Computed values

Crystal	Symmetry	Case	Functional	Result
NbPt2Se4Te2	Cm	-0.5% uniaxial strain along [010]	r²SCAN+rVV10	average DOS within approximately ±0.2 eV of the Fermi level 0.460 states/eV per atom; E_strain 0.173 meV atom⁻¹; tension-positive uniaxial stress -0.484 GPa
Ru3Nb	P63/mmc	-	HISS+SOC	average DOS within approximately ±0.2 eV of the Fermi level 0.807 states/eV per atom